Calculations on In₂GaAlO₆ (space group Cm) ([010] axis strained by +1.6%, remaining dimensions unchanged) with GGA-PBE yield an energy relative to the unstrained cell of 1.915 meV/atom and a uniaxial stress, positive in tension of 3.504 GPa.

Calculations on Sn₉Si (space group R3m) with GGA-PBEsol yield a volume of 33.3 Å³/atom.

With PET-MAD-S 1.6 (machine-learned potential), we obtain for YGaTe₂H₂ (space group Pmm2) an energy of formation of -0.43 eV/atom.

With GGA-PBEsol, we obtain for Hf2ZrTiO8 (space group Pmm2) a lattice constant a of 3.525 Å, a lattice constant b of 3.526 Å, a lattice constant c of 10.31 Å, a density of 8.086 g/cm³ and a mean distance to the nearest neighbour of 2.021 Å.

With PBE+D3(BJ), we obtain for GaAl₂PAs₂ (space group I4̄m2) an energy of formation of -0.42 eV/atom.

Calculations on HfSi (space group Cmmm) with PET-OMat-S (machine-learned potential) yield an energy relative to the Pnma structure of 358.5 meV/atom.

With WC, we obtain for HgSnCO (space group R3m) a lowest optical phonon at the zone centre (negative if imaginary) of 39.68 cm⁻¹.

With PBE+D3(BJ), we obtain for CdZnS₂ (space group P3m1) a volume of 22.4 Å³/atom.

With r²SCAN+rVV10, we obtain for 21R-zinc sulfide (initial space group R3m, form 1) (remark: doubtful: it includes the strain energy of another functional's geometry) an energy of formation of -1.01 eV/atom. When ZnS (zinc blende, F-43m) is measured, the formation enthalpy is -203 kJ/mol (298 K).

With HSE06@PBE, we obtain for a sheet of PbSn3O4 (+2.4% uniaxial strain along a shortest lattice vector) a computed smallest direct gap of 3.544 eV.

Calculations on HfZrCN (space group P2/m) (ordering with P2/m symmetry, 25% of pairs unlike) with PW91 yield a volume of 12.5 Å³/atom.

Calculations on CaMnAsBi (space group I4/mmm) ((001)-plane biaxial strain: +3%) with GGA-PBE yield a lattice constant a of 4.465 Å, a lattice constant c of 20.40 Å, a density of 6.189 g/cm³, a mean distance to the nearest neighbour of 2.918 Å, a shortest distance from Ca to its first shell of neighbours of 3.357 Å and a longest distance from Ca to its first shell of neighbours of 3.421 Å.

Calculations on Cr₅Te₈ (space group P3̄m1) with PET-OMat-S (machine-learned potential) yield a volume of 25.2 Å³/atom.

With HSE06, we obtain for MgCdZnO3 (space group P3m1) (+1% biaxial strain in the (0001) plane) a computed band gap of 1.32 eV.

With GGA-PBEsol, we obtain for In₄AlP₅ (space group R3m) a hole mass (harmonic mean over directions) of 0.173 m_e.

With EAM (force field), we obtain for Fe₃CoPdNi (space group Cm) (-1.2% [001] uniaxial strain) an energy relative to the unstrained cell of 0.589 meV/atom and a uniaxial stress, positive in tension of -1.328 GPa.

Calculations on In₂AsSb (space group P4̄m2) with r²SCAN+D3(BJ) yield an energy of formation of -0.27 eV/atom.

With HSE06@PBE, we obtain for thortveitite-type Cd2As2O7 (space group C2/m) (-0.75% biaxial strain in the (001) plane) a computed smallest direct gap of 3.644 eV.

With TPSS, we obtain for CoPt₄Ni₃Si₈ (space group Pm) a computed band gap of 0.00 eV.

Calculations on Ba₃Ni₂MoO₉ (space group P6₃/mmc) with PBE+U yield an energy of formation of -2.25 eV/atom.

Calculations on Zn₄SnSiO₈ (space group I4̄) with GGA-PBEsol yield a density of 5.167 g/cm³, a mean distance to the nearest neighbour of 1.835 Å, a lattice constant a of 7.150 Å, a lattice constant c of 6.743 Å and a mean distance from the Sn site to its 4 nearest neighbours of 1.944 Å.

Calculations on La₂GeBr₂ (space group R3̄m) with rev-vdW-DF2 yield a bulk modulus of 25 GPa.

Calculations on a 2D slab of carbon (in-plane ε_xx = ε_yy = +2.4%) with LCBOP (force field) yield a lowest optical phonon at the zone centre (negative if imaginary) of 831.1 cm⁻¹.

With LDA, we obtain for Mo₂SeTe₃ (space group P3m1) (+1.5% [112̄0] uniaxial strain) an energy relative to the unstrained cell of 2.016 meV/atom and a uniaxial stress, positive in tension of 2.024 GPa.

Calculations on CsAuBr2Cl (space group Cm) (-2% biaxial strain in the (100) plane) with GGA-PBEsol yield an energy relative to the unstrained cell of 3.000 meV/atom and a mean in-plane stress, positive in tension of -0.751 GPa.

Calculations on AlGaO₃ (space group R3c) ((0001)-plane biaxial strain: +1.2%) with GGA-PBE yield a volume of 9.7 Å³/atom.

With MACE-MPA-0 (machine-learned potential), we obtain for Li₂CdTa₂O₇ (space group I4/mmm) a volume of 12.2 Å³/atom.

Calculations on La₂Ti₂O₅S (space group P4/mmm) with GGA-PBE (remark: doubtful: it includes the strain energy of another functional's geometry) yield an energy of formation of -2.85 eV/atom.

With GGA-PBEsol, we obtain for wurtzite zinc telluride (space group P6₃mc) (under biaxial strain of +3% in the (0001) plane, other dimensions fixed) a mean distance to the nearest neighbour of 2.664 Å, a shortest distance from Te to its first shell of neighbours of 2.664 Å and a longest distance from Te to its first shell of neighbours of 2.687 Å.

With r²SCAN, we obtain for 6H-SiC (space group P63mc) (started as P63mc (form 2)) a computed smallest direct gap of 3.563 eV. Experiment gives SiC (cubic, F-43m) a smallest direct gap of 6.0 eV (300 K).

With MACE-MPA-0 (machine-learned potential), we obtain for Y₂Al₅In (space group I4/mmm) an elastic constant C44 of 58.00 GPa, a Poisson's ratio (Hill average) of 0.203, a longitudinal speed of sound in a polycrystal of 5.563 km/s, a transverse speed of sound in a polycrystal of 3.398 km/s and an elastic Debye temperature of 409.2 K.

With PET-OMat-S (machine-learned potential), we obtain for Fe₃Co₃Si₂ (space group R3m) ((0001)-plane biaxial strain: -3%) an energy relative to the unstrained cell of 27.66 meV/atom and a mean in-plane stress, positive in tension of -13.84 GPa.